compound & space group & system & functional & surface energy σ [J/m2] \\
\hline
HfMgS₄Zn & P4₁22 & (110)-oriented surface & r2SCAN+rVV10 & 0.76 \\
BeZr4Ta2Br12 & P-1 & (010) surface & r2SCAN+rVV10 & 0.20 \\
Al₂GaMg & P4/mmm & (001)-oriented surface & DFT-r2SCAN & 0.73 \\
GeO₆Si₂ & C2/c & (110)-oriented surface & DFT-r2SCAN & 0.67 \\
BeK₂O₄Ti & Pca2₁ & (012)-oriented surface & r2SCAN+rVV10 & 0.65 \\
O₄Tl₂Zn & Fd3̄m & (110)-oriented surface & DFT-r2SCAN & 0.78 \\
Co3SiN4 & Pmn21 & (210) surface & DFT-r2SCAN & 1.44 \\
C₄SrTa₄ & I4/m & (100)-oriented surface & DFT-PBEsol & 2.37 \\
Ti33N40 & P4/m & (001) surface & DFT-r2SCAN & 1.29 \\
Ge₂MoNb₂ & P4/mbm & (111)-oriented surface & DFT-r2SCAN & 1.69 \\
GePt₅Sc & P4/mmm & (112)-oriented surface & DFT-r2SCAN & 1.75 \\
BRu & P6̄m2 & (101̄1)-oriented surface & DFT-r2SCAN & 3.00 \\